Computed values

Within DFT (r2SCAN), a neutral O interstitial in PbSiGe2 (space group P-4m2) (32-atom cell, from the pure elements) (remark: doubtful: it includes the strain energy of another functional's geometry) is found to have a formation energy E_f of -2.65 eV. Within DFT (PBEsol), the (101) surface of MoNi (space group P4/mmm) (8.6 Å film) is found to have a mean nearest-neighbour distance of 2.542 Å, a geometric slab thickness excluding atomic radii of 6.304 Å and a shortest interatomic distance d_min of 2.530 Å. The (110) face of cubic Na2CdSi (space group F-43m) (d_slab = 4.9 Å) was studied in DFT (PBE), where its theoretical bandgap energy equals 0.00 eV. Neutral antisite Ga on the In sublattice in trigonal InGaPAs (space group P3m1) (36-atom cell, μi = μi(pure element)) was studied in DFT (PBE), where its formation energy E_f equals -0.28 eV. Within HSE06@PBE, a 2D form of In2AlGa3Se4S2 is found to have a theoretical bandgap energy of 2.60 eV. Within DFT (PBEsol), monoclinic Ge2Sb2Se2Te3 (space group Cm) is found to have an a-axis lattice constant of 13.06 Å, a unit-cell parameter b of 5.851 Å, a cell length c of 9.255 Å, a ρ_calc of 6.071 g/cm³, a mean nearest-neighbour distance of 2.775 Å and a conventional-cell β of 134.0 °. Within DFT (r2SCAN), a neutral Hf vacancy in Hf4Co7Ge6 (space group Im-3m) (34-atom cell) is found to have a mean density of states in a window of roughly ±0.4 eV centred on EF of 0.422 states/eV per atom. The (010) face of orthorhombic SiO2 (space group Pna2_1) (d_slab = 7.1 Å) was studied in DFT (PBE), where its electron affinity χ equals 4.43 eV. In the lab, SiO2 (phase not stated) shows an electron affinity of 0.9 eV. A Cu-on-Cd substitution in orthorhombic NaCdSb (space group Pnma) (1-in-8 replacement) was studied in DFT (r2SCAN), where its theoretical largest energy gap near the Fermi level equals 0.455 eV and its theoretical electronic gap between occupied and empty levels equals 0.000 eV. Within DFT (PBEsol), the (100) face of orthorhombic KCuS2 (space group Cmcm) (d_slab = 8.1 Å) is found to have a mean nearest-neighbour distance of 2.399 Å, a geometric slab thickness excluding atomic radii of 5.513 Å and a shortest interatomic distance d_min of 2.177 Å. The (10-11) face of Si-XII (15.0 Å thick hydrogen-passivated film) was studied in DFT (PBEsol), where its VBM depth below vacuum equals 4.13 eV. Within HSEsol, trigonal GaAlNAs (space group P3m1) is found to have a theoretical bandgap energy of 0.00 eV.